DFT results

Crystal  Space group  Functional  Result
Zn₂HfGeO₆  #146  HSE06@PBE  calculated minimum direct band gap 4.988 eV
CdZn2Se3  P63mc  PBE  E_f -0.7 eV per atom